ZrTa2Mo2C5 (C2/m), +1% biaxial strain in the (100) plane by DFT (PBEsol) => atomic volume 11.2 Å^3/atom
IrPtNi2Al4 (R-3m) by AM05 => atomic volume 12.9 Å^3/atom
TiSeS4 (P2/m), -2.4% equibiaxial strain in (100) by DFT-LDA (remark: doubtful: it relaxed to a cell whose proportions differ from the given one's by over 8%) => atomic volume 18.2 Å^3/atom
Ba2ReNiO6 (Fm-3m) by PBEsol+U => atomic volume 12.8 Å^3/atom
C9H7P3 (P-1) by HSE06+D3(BJ) => atomic volume 12.9 Å^3/atom
CaAl2S4 (I422), +0.8% uniaxial strain along [100] by DFT (PBEsol) => atomic volume 21.3 Å^3/atom
In6PAs5 (C222), +3% equibiaxial strain in (100) by GFN1-xTB (tight binding) => atomic volume 28.2 Å^3/atom
PdTe5 (C2/m) by PET-MAD-S 1.6 (machine-learned potential) (remark: doubtful: it relaxed to a cell whose proportions differ from the given one's by over 8%) => atomic volume 30.1 Å^3/atom
KTlAu2I4 (I222), -2.4% equibiaxial strain in (010) by HSE06 hybrid DFT => atomic volume 40.8 Å^3/atom
In6N4PAs (P3m1) by mBEEF => atomic volume 19.1 Å^3/atom
SrCu (P63/mmc) by DFT (PBEsol) => atomic volume 29.8 Å^3/atom
Mn2PtIn3 (P4/mmm) by SOGGA => atomic volume 16.5 Å^3/atom